| Compound | Space group | Case | Functional | Remark | Result |
|---|---|---|---|---|---|
| gaseous MnEt(CO)4⁺ | - | doublet, cation of: tetracarbonyl(ethyl)manganese | B2GP-PLYP-D3(BJ)//ωB97X-D3(BJ) | - | electronic energy of the S = 3/2 state relative to the S = 1/2 state 1.17 eV |
| clean Mo(110) | - | ordered monolayer of the thiol C6HF5S (R-SH → RS* + ½ H2, R = pentafluorophenyl), 2-molecule cell, 4.09 molecules/nm² | optB88-vdW on rev-vdW-DF2 geometries | this kind of calculation missed its lab check; such changes were mostly too negative; noisy by about 0.05 eV | change in work function after coating (Δφ) 0.28 eV |
| amorphous ternary oxide containing gallium and zinc in a mole ratio of 5 to 1 | - | O atom (bonded to 2 Ga at 1.79 to 1.83 Å), pristine, quenched model 5 | r2SCAN with semicore states | such values missed their lab check; a learned potential made the glass | electric quadrupole coupling constant C_Q of the O-17 nucleus -4.93 MHz |
| amorphous SiO$_{2}$ with an orthorhombic Hf$_{0.5}$Zr$_{0.5}$O$_{2}$(100) overlayer | - | O atom (bonded to 1 Si at 1.61 Å, 1 Zr at 2.17 Å and 1 Hf at 2.49 Å; 2.9 Å from the defect's centre; 0.2 Å into the amorphous SiO2 from the interface) at an O vacancy with added Cl (charge 0; spin moment 1 μB; 0.6 Å into the orthorhombic Hf0.5Zr0.5O2 from the interface) in a stack | PBEsol ΔSCF on HSE06 geometries | atoms' shifts narrowly missed their lab check; one small model of the interface; the alloy is an ordered stand-in; includes this model's interface dipole | initial-state part of the O 1s shift relative to the mean line inside the orthorhombic Hf$_{0.5}$Zr$_{0.5}$O$_{2}$ without the defect -0.08 eV; final-state (screening) component of the O 1s binding-energy shift with respect to the mean peak position inside the orthorhombic Hf$_{0.5}$Zr$_{0.5}$O$_{2}$ without the defect 0.54 eV |
| Al7BN8 | Cm | Ru on Al's site, an ordered alloy, on the 4b site with 4 N neighbours at a mean 1.90 Å | DD-RSH-CAM | - | minimum Ru–N interatomic distance in charge state -3 2.09 Å; displacement of Ru from the lattice site in charge state -3 0.51 Å; minimum Ru–N interatomic distance in charge state -4 2.16 Å; displacement of Ru from the lattice site in charge state -4 0.58 Å |
| oxidative addition RuCl4(g) + CH3CH2I(g) → Ru(C2H5)Cl4I(g) | - | - | ωB97X-V | spin-contaminated; a species has a lower, rearranged form; a species is a high-lying triplet, not what would really form | d(C–I) of the broken bond in the product 5.30 Å; MBO of the broken C–I bond in the product 0.04; Ru–C internuclear separation for the product's new bond 2.11 Å; MBO(Ru–C) for the new bond in the product 0.90; Ru–I internuclear separation for the product's new bond 3.26 Å; MBO(Ru–I) for the new bond in the product 0.22 |
| 4H-SiC | P63mc | Ge on Si's site next to Ti on Si's site, on the hexagonal site of Si and the quasi-cubic site of Si, net spin 0 μB at charge 0 and 1 μB at charge -1 | HSE06 hybrid DFT | the pair isn't bound at some charges; such values missed their lab check | Franck–Condon relaxation energy in charge state 0 after a vertical transition from charge state -1 0.40 eV; electron–phonon coupling strength (Huang–Rhys factor) in charge state 0, from the geometry of charge state -1 6.0; effective vibrational quantum ħΩ at charge 0 along the generalized coordinate Q between charge states 0 and -1 59 meV; Franck–Condon relaxation energy in charge state -1 after a vertical transition from charge state 0 0.38 eV; electron–phonon coupling strength (Huang–Rhys factor) in charge state -1, from the geometry of charge state 0 6.0; effective vibrational quantum ħΩ at charge -1 along the generalized coordinate Q between charge states 0 and -1 55 meV |
| otherwise clean germanium (001)-(2×1) surface | - | reaction I* + H* → HI(g) (recombinative desorption) at facing atoms of two dimer rows (Ge-I and Sn-H), A = 2.56 nm² per surface cell | HSE06-D3(BJ)//r2SCAN+rVV10 | r2SCAN+rVV10 missed its lab check on barriers; no saddle was found | activation energy 1.64 eV |